Calculations on the Cd-Au-In-Sn compound Cd$_4$Au$_4$In$_3$Sn (space group #215) with r2SCAN (remark: doubtful) yield an alloy formation enthalpy from the F-43m parent compounds CdAuSn and CdAuIn of -3.558 meV atom⁻¹.